formula; system; theory; r_min(Cl–Si), charge state q = +3 [Å]; displacement of Cl from the lattice site in charge state +3 [Å]; r_min(Cl–Si), charge state q = +2 [Å]; displacement of Cl from the lattice site in charge state +2 [Å]; r_min(Cl–Si), charge state q = +1 [Å]; displacement of Cl from the lattice site in charge state +1 [Å]
3C-carborundum; carbon-site chlorine; DD-RSH-CAM; 2.27; 0.00; 2.29; 0.00; 2.31; 0.01